At the r²SCAN level, polar orthorhombic (Pca21) ZrO2 with C on 6.25% of the cation sites (stress-free, one quasi-random Zr30C2O64 cell, uniform polarization reversal through the tetragonal structure) (remark: not checked against measurements; the tetragonal structure is distorted) shows a barrier height for polarization switching of 103.4 meV per formula unit, an end-point energy difference of the switching path (final minus initial) at fixed dopant arrangement of -1.0 meV per formula unit and a switched charge density along c divided by two (Ps) of 48.2 μC/cm2.
According to LDA, polar orthorhombic (Pca21) Hf0.5Zr0.5O2 with Ti on 6.25% of the cation sites ((111) film at +3% biaxial strain, one quasi-random Hf15Zr15Ti2O64 cell, uniform polarization reversal with the polar and spacer layers swapping roles) (remark: not checked against measurements; another path to the same state is lower) has a barrier height for polarization switching of 71.5 meV per formula unit.
According to r²SCAN+rVV10, polar o-HfO2 with 3.12% of the cations replaced by Ba and 1.56% of the O sites left vacant as compensation ((111) film at -3% biaxial strain, one quasi-random Hf31BaO63 cell, lowest unconstrained path found for polarization reversal in 32 formula units) (remark: not checked against measurements) has a barrier height for polarization switching of 21.6 meV per formula unit.
At the GGA-PBEsol level, Pca21-phase ZrO2 doped with 6.25% Y and 6.25% Ga (cation-site basis) and containing 3.12% compensating O vacancies (O-site basis) (stress-free, one quasi-random Zr28Y2Ga2O62 cell, uniform polarization reversal with oxygen crossing the cation planes, through Pbcm) (remark: not checked against measurements) shows a barrier height for polarization switching of 135.7 meV per formula unit, an end-point energy difference of the switching path (final minus initial) at fixed dopant arrangement of 36.6 meV per formula unit and a switched charge density along c divided by two (Ps) of 77.1 μC/cm2.
At the r²SCAN level, polar o-ZrO2 with 6.25% of the cations replaced by Gd and 1.56% of the O sites left vacant as compensation ((111) film at -2% biaxial strain, one quasi-random Zr30Gd2O63 cell, uniform polarization reversal through the tetragonal structure) (remark: not checked against measurements; the polar phase is strongly distorted) shows a barrier height for polarization switching of 28.4 meV per formula unit, an end-point energy difference of the switching path (final minus initial) at fixed dopant arrangement of 22.3 meV per formula unit and a switched charge density along c divided by two (Ps) of 41.6 μC/cm2.
At the GGA-PBEsol level, magnesium-doped wurtzite ZnO (25% of cation sites) (stress-free, one quasi-random Zn36Mg12O48 cell, lowest unconstrained path found for polarization reversal in 48 formula units) (remark: not checked against measurements) shows a barrier height for polarization switching of 56.0 meV per formula unit.
According to r²SCAN+rVV10, polar orthorhombic (Pca21) Hf0.5Zr0.5O2 with Lu on 3.12% of the cation sites and Ta on 3.12% of the cation sites (stress-free, one quasi-random Hf15Zr15LuTaO64 cell, uniform polarization reversal through the tetragonal structure) (remark: not checked against measurements) has a barrier height for polarization switching of 59.4 meV per formula unit, an end-point energy difference of the switching path (final minus initial) at fixed dopant arrangement of -0.6 meV per formula unit and a switched charge density along c divided by two (Ps) of 53.7 μC/cm2.
At the r²SCAN level, wurtzite GaN with B on 16.7% of the cation sites ((0001) film at -3% biaxial strain, one quasi-random Ga40B8N48 cell, lowest unconstrained path found for polarization reversal in 48 formula units) (remark: not checked against measurements) shows a barrier height for polarization switching of 110.3 meV per formula unit.
According to r²SCAN, Pca21-phase ZrO2 doped with 6.25% Y and 3.12% Ti (cation-site basis) and containing 1.56% compensating O vacancies (O-site basis) (stress-free, one quasi-random Zr29Y2TiO63 cell, uniform polarization reversal through the tetragonal structure) (remark: not checked against measurements) has a barrier height for polarization switching of 21.5 meV per formula unit, an end-point energy difference of the switching path (final minus initial) at fixed dopant arrangement of 0.2 meV per formula unit and a switched charge density along c divided by two (Ps) of 46.1 μC/cm2.
According to GGA-PBEsol, polar orthorhombic (Pca21) HfO2 with Ta on 12.5% of the cation sites and N on 6.25% of the anion sites (stress-free, one quasi-random Hf28Ta4O60N4 cell, uniform polarization reversal with the polar and spacer layers swapping roles) (remark: not checked against measurements) has a barrier height for polarization switching of 97.0 meV per formula unit, an end-point energy difference of the switching path (final minus initial) at fixed dopant arrangement of 41.1 meV per formula unit and a switched charge density along c divided by two (Ps) of 57.1 μC/cm2.
According to GGA-PBEsol, cation–anion codoped Pca2₁ ZrO2 (Sc on 12.5% of cation sites, F on 6.25% of anion sites) (stress-free, one quasi-random Zr28Sc4O60F4 cell, uniform polarization reversal through the tetragonal structure) (remark: not checked against measurements) has a barrier height for polarization switching of 48.8 meV per formula unit, an end-point energy difference of the switching path (final minus initial) at fixed dopant arrangement of 5.9 meV per formula unit and a switched charge density along c divided by two (Ps) of 49.5 μC/cm2.
According to r²SCAN+rVV10, polar orthorhombic (Pca21) ZrO2 with Bi on 6.25% of the cation sites and compensating vacancies on 1.56% of the O sites (stress-free, one quasi-random Zr30Bi2O63 cell, uniform polarization reversal with the polar and spacer layers swapping roles) (remark: not checked against measurements) has a barrier height for polarization switching of 41.4 meV per formula unit, an end-point energy difference of the switching path (final minus initial) at fixed dopant arrangement of 26.3 meV per formula unit and a switched charge density along c divided by two (Ps) of 46.7 μC/cm2.
At the r²SCAN+rVV10 level, yttrium-doped wurtzite Al0.75Sc0.25N (12.5% of cation sites) (stress-free, one quasi-random Al30Sc12Y6N48 cell, lowest unconstrained path found for polarization reversal in 48 formula units) (remark: not checked against measurements) shows a barrier height for polarization switching of 51.6 meV per formula unit.
According to GGA-PBEsol, scandium-doped wurtzite AlN (8.33% of cation sites) ((0001) film at +1% biaxial strain, one quasi-random Al44Sc4N48 cell, uniform polarization reversal through the layered hexagonal structure) (remark: not checked against measurements) has a barrier height for polarization switching of 266.1 meV per formula unit and an end-point energy difference of the switching path (final minus initial) at fixed dopant arrangement of 0.0 meV per formula unit.
At the LDA level, Y- and Ta-codoped o-Hf0.5Zr0.5O2 (Pca2₁), Y at 6.25% and Ta at 6.25% of the cation sublattice (stress-free, one quasi-random Hf14Zr14Y2Ta2O64 cell, uniform polarization reversal with oxygen crossing the cation planes, through Pbcm) (remark: not checked against measurements) shows a barrier height for polarization switching of 143.9 meV per formula unit, an end-point energy difference of the switching path (final minus initial) at fixed dopant arrangement of 0.0 meV per formula unit and a switched charge density along c divided by two (Ps) of 66.9 μC/cm2.
At the r²SCAN level, Sc- and Nb-codoped o-ZrO2 (Pca2₁), Sc at 12.5% and Nb at 12.5% of the cation sublattice (stress-free, one quasi-random Zr24Sc4Nb4O64 cell, uniform polarization reversal through the tetragonal structure) (remark: not checked against measurements) shows a barrier height for polarization switching of 37.2 meV per formula unit, an end-point energy difference of the switching path (final minus initial) at fixed dopant arrangement of -0.5 meV per formula unit and a switched charge density along c divided by two (Ps) of 52.0 μC/cm2.
According to GGA-PBEsol, polar orthorhombic (Pca21) ZrO2 with Ge on 6.25% of the cation sites ((111) film at -2% biaxial strain, one quasi-random Zr30Ge2O64 cell, lowest unconstrained path found for polarization reversal in 32 formula units) (remark: not checked against measurements; the path passes a structure below both polar states; its saddle is one of uniform reversal) has a barrier height for polarization switching of 0.5 meV per formula unit.
According to r²SCAN+rVV10, hexagonal wurtzite Al0.67Sc0.33N with a cation-site Mg fraction of 8.33% and an anion-site O fraction of 8.33% (stress-free, one quasi-random Al28Sc16Mg4N44O4 cell, uniform polarization reversal through the layered hexagonal structure) (remark: not checked against measurements) has a barrier height for polarization switching of 75.2 meV per formula unit and an end-point energy difference of the switching path (final minus initial) at fixed dopant arrangement of 16.3 meV per formula unit.
According to GGA-PBEsol, polar orthorhombic (Pca21) Hf0.5Zr0.5O2 with La on 6.25% of the cation sites and compensating vacancies on 1.56% of the O sites ((111) film at +3% biaxial strain, one quasi-random Hf15Zr15La2O63 cell, uniform polarization reversal with oxygen crossing the cation planes, through Pbcm) (remark: not checked against measurements) has a barrier height for polarization switching of 153.7 meV per formula unit, an end-point energy difference of the switching path (final minus initial) at fixed dopant arrangement of -3.7 meV per formula unit and a switched charge density along c divided by two (Ps) of 74.0 μC/cm2.
At the HSE06 on r²SCAN+rVV10 geometries level, B-doped wurtzite AlN (16.7% of cations replaced), dopants in full columns along [0001] (stress-free, Al40B8N48 cell, lowest unconstrained path found for polarization reversal in 48 formula units) (remark: not checked against measurements) shows a barrier height for polarization switching of 87.7 meV per formula unit.
At the HSE06 on r²SCAN+rVV10 geometries level, polar orthorhombic (Pca21) ZrO2 with Ti on 6.25% of the cation sites ((001) film at -2% biaxial strain, one quasi-random Zr30Ti2O64 cell, uniform polarization reversal through the tetragonal structure) (remark: not checked against measurements) shows a barrier height for polarization switching of 40.8 meV per formula unit.
According to r²SCAN+rVV10, polar orthorhombic (Pca21) ZrO2 ((111) film at +1% biaxial strain, uniform polarization reversal through the tetragonal structure) (remark: not checked against measurements) has a barrier height for polarization switching of 38.5 meV per formula unit, a switched charge density along c divided by two (Ps) of 51.0 μC/cm2 and a spontaneous polarization along the film normal of 29.4 μC/cm2.
At the LDA level, strontium-doped wurtzite Zn0.67Mg0.33O (8.33% of cation sites) (stress-free, one quasi-random Zn28Mg16Sr4O48 cell, lowest unconstrained path found for polarization reversal in 48 formula units) (remark: not checked against measurements) shows a barrier height for polarization switching of 49.1 meV per formula unit.
According to HSE06 on r²SCAN+rVV10 geometries, lanthanum-doped wurtzite Al0.67Sc0.33N (8.33% of cation sites) ((0001) film at +3% biaxial strain, one quasi-random Al28Sc16La4N48 cell, lowest unconstrained path found for polarization reversal in 48 formula units) (remark: not checked against measurements) has a barrier height for polarization switching of 37.6 meV per formula unit.